{"formula": "Sn2Ge3SiN8", "sg": "Pm", "case": "biaxially strained by +2% in the (001) plane, cell otherwise fixed", "xc": "PBE", "remark": "doubtful", "hole mass (harmonic mean over directions) [m_e]": 1.941}
{"formula": "GeSiO4", "sg": "Pmn21", "xc": "PBE+D3", "hole mass (harmonic mean over directions) [m_e]": 1.330}
{"formula": "BaSrZr2O6", "sg": "Amm2", "xc": "LDA", "remark": "doubtful", "hole mass (harmonic mean over directions) [m_e]": 1.248}
{"formula": "Cd3SeTe2", "sg": "Imm2", "case": "+2.4% [010]/[100] shear strain", "xc": "LDA", "hole mass (harmonic mean over directions) [m_e]": 0.130, "energy relative to the unstrained cell [meV/atom]": 0.473, "shear stress [GPa]": 0.202}
{"formula": "NaOH", "sg": "Pbcm", "case": "+1.5% biaxial strain in the (010) plane", "xc": "PBE", "remark": "doubtful", "hole mass (harmonic mean over directions) [m_e]": 1.408}
{"formula": "ScAl3O6", "sg": "P-3m1", "xc": "PBE", "hole mass (harmonic mean over directions) [m_e]": 0.814}
{"formula": "Ga3PAsSb", "sg": "Cm", "xc": "PBEsol", "hole mass (harmonic mean over directions) [m_e]": 0.074, "shear modulus (Hill average) [GPa]": 41.08, "Young's modulus (Hill average) [GPa]": 102.2, "Poisson's ratio (Hill average)": 0.244, "Vickers hardness (empirical estimate) [GPa]": 6.203}
{"formula": "WMoS4", "sg": "Pmma", "case": "at 4 gigapascals", "xc": "r2SCAN+rVV10", "hole mass (harmonic mean over directions) [m_e]": 0.598}